Computed values

Within WC, Al5Zn [Pmma] is found to have a calculated band gap of 0.00 eV.
Al5As2GaP4 [Cm] (biaxially strained by +2% in the (001) plane) was studied in DFT (LDA), where its mean electron mass equals 0.24 electron masses.
Cl6LiTiTl2 [P-3m1] was studied in hybrid DFT (HSE06), where its net moment equals 0.10 μB per atom.
O4Si2Sn [Pmc21] was studied in DFT (r2SCAN), where its density of states within about 0.4 eV of the Fermi level equals 0.114 states/eV per atom.